r²SCAN gives Ti4VBi2 (I4/mcm, tetragonal) a calculated bandgap of 0.00 eV. r²SCAN gives Ag6RhF12 (R-3, rhombohedral) a worst-axis ρ_0λ of 183 ×10⁻¹⁶ Ω m² and a transport spin polarization of -100 %. HSE06 gives RbKGa3 (I4/mmm, tetragonal) a calculated bandgap of 0.59 eV. When NiPtF6 (LiSbF6 type, R-3) is measured, the Curie-Weiss temperature is 4 K. r2SCAN+U gives NiPtF6 (Fm-3m, cubic) a Neel temperature of 40 K, a mean-field estimate of the ordering temperature of 54 K, an asymptotic Curie temperature of -62 K, a magnon bandwidth of 15 meV and a maximum magnon velocity v_max of 10 km s⁻¹.